First-principles data

compound & symmetry & system & functional & average volume per atom [Å³ per atom] \\
\hline
CdMg2STe2 & C222 & - & PET-OMAD-S (machine-learned potential) & 26.4 \\
Ti2HfIn & Cmmm & - & PBEsol & 18.9 \\
CaPbCdO2ICl & Cm & - & r2SCAN & 23.3 \\
SrAuCuGe2 & I-4m2 & +0.75% biaxial strain in the (001) plane & r2SCAN & 20.1 \\
BaZrN2O8 & P-3m1 & - & HSE06 & 13.5 \\
SrMgZnN2 & I4mm & - & LDA & 15.4 \\
RhNi2Zn3 & P4/mmm & - & LDA & 11.7 \\
MgMoIr2 & P4/mmm & - & r2SCAN & 14.9 \\
Cs3RbNa4Se2Te2 & I4mm & - & PBEsol & 35.2 \\
SbAsTeSe2 & Cm & - & r²SCAN+D3(BJ) & 27.9 \\
LaZrAs2 & R-3m & - & PBEsol & 23.4 \\
Hf4N & Pm-3m & - & MACE-MPA-0 (machine-learned potential) & 18.1 \\